Simulation summary

With HSE, we obtain for BaFeF4 (No. 36) a largest sphere-integrated Fe moment magnitude of 3.43 μ_B. When it is measured, the ordered moment is 4.2 μB (for Fe).
Calculations on Zr4RuCu (No. 123) with r²SCAN yield a compression modulus of 126 GPa.
With r²SCAN, we obtain for La2MgAl2 (No. 127) a reflectance (λ = 450 nm) of 58 %, a reflectance (λ = 550 nm) of 58 %, a reflectance (λ = 633 nm) of 56 % and a reflectance (λ = 650 nm) of 56 %.
With r²SCAN, we obtain for V5GaSi2 (No. 140) a nearest-neighbour spacing d(Si–Si) of 2.34 Å, a first-neighbor distance r(V–Si) of 2.43 Å and a first-neighbor distance r(V–Ga) of 2.57 Å.
With r²SCAN, we obtain for CoRh3 (No. 194) a volume-specific absorption cross-section σ_abs/V of a small sphere in H₂O (400–700 nm) of 8.0 μm²/μm³ and a volume-specific absorption cross-section σ_abs/V of a small sphere in H₂O (700–1350 nm) of 2.3 μm²/μm³.
With r²SCAN, we obtain for La2RuIn (No. 63) a volume-specific absorption cross-section σ_abs/V of a small sphere in H₂O (400–700 nm) of 15 μm²/μm³ and a volume-specific absorption cross-section σ_abs/V of a small sphere in H₂O (700–1350 nm) of 5.5 μm²/μm³.
With r²SCAN, we obtain for TiTaB (Cmcm) a principal component of the electric field gradient at the titanium site of -1.13 ×10²¹ V/m², a titanium electric field gradient (EFG) asymmetry parameter of 0.87, an absolute value of eQV_zz/h at the titanium nucleus of 6.73 MHz, a highest ν_NQR(Ti) of 1.33 MHz, a principal component of the electric field gradient at the tantalum site of 3.43 ×10²¹ V/m² and a tantalum electric field gradient (EFG) asymmetry parameter of 0.70.
With HSE, we obtain for MgIrBr6 (No. 12) a calculated E_g^dir of 1.05 eV.
Calculations on C14H24F4N4Ti (No. 2) with HSE yield a calculated E_g^dir of 3.51 eV and a calculated band-gap energy (incl. SOC) of 3.51 eV.
Calculations on Sc2Co (No. 139) with r²SCAN yield an ε″ (interband, 3 eV) of 12 and an ε″ (interband, 5 eV) of 7.7.
Calculations on 99Ru Mössbauer spectroscopy of V4FeRu3 (No. 47) with r²SCAN yield a ⟨δ⟩ relative to Ru metal of 0.14 mm/s.
With r²SCAN, we obtain for Ta4Fe3 (No. 191) a volume-specific absorption cross-section σ_abs/V of a small sphere in H₂O (400–700 nm) of 10 μm²/μm³ and a volume-specific absorption cross-section σ_abs/V of a small sphere in H₂O (700–1350 nm) of 3.8 μm²/μm³.
Calculations on C10H10Cl2N2 (No. 15) with r2SCAN+rVV10 yield a calculated E_g^dir of 2.12 eV.
With r²SCAN, we obtain for Mg5Rh6Sn (No. 65) a L* value of 79, an a* value of 1, a b* of 3 and a chroma C* of 3.
With r²SCAN, we obtain for 155Gd Mössbauer spectroscopy of GdMo2Al4 (No. 139) a Gd isomer shift relative to the SmPd3 source of 0.44 mm/s, a quadrupole coupling eQV_zz at the Gd site of 1.43 mm/s, a principal component of the electric field gradient at the gadolinium site of 3.25 ×10²¹ V/m² and a gadolinium electric field gradient (EFG) asymmetry parameter of 0.00.
Calculations on La2NiIrO6 (No. 2) with r2SCAN+U yield a largest on-site spin moment (sphere-integrated) of 1.67 μ_B.
With r²SCAN, we obtain for NdIrSi (P213) a wavelength of the dip in reflectivity of 530 nm and a reflectivity at the dip of 49 %.
With r²SCAN, we obtain for BaCuGaF6 (C2) a splitting of the top two valence bands of 0.39 eV.
With r2SCAN+rVV10 shifted to the HSE06 gap, we obtain for C16H10N4 (No. 2) a refractive index at 589 nm for light polarized at 31° to a of 1.57, a n(589 nm) at 46° from c of 2.16 and a n(589 nm) at 44° from c of 2.82.
Calculations on Sc3BO6 (No. 36) with r²SCAN yield an avg. Bader vol. (Sc) of 8.4 Å3, an avg. Bader vol. (B) of 1.3 Å3 and an avg. Bader vol. (O) of 12.4 Å3.
Calculations on CsTl2AgI4 (No. 63) with r2SCAN+rVV10 yield a volume per atom of 42.8 Å3/atom.
With r²SCAN, we obtain for LaCu5Ga2 (No. 71) a DOS(E_F) of 0.42 per eV per atom.
With r2SCAN+U+rVV10, we obtain for Rb3Ag2NiCl8 (No. 164) a total magnetic moment per atom of 0.07 μB per atom.
With r²SCAN, we obtain for ZrTaMn (No. 74) a C44 of 75.4 GPa, a C55 of 52.3 GPa and a C66 of 70.3 GPa.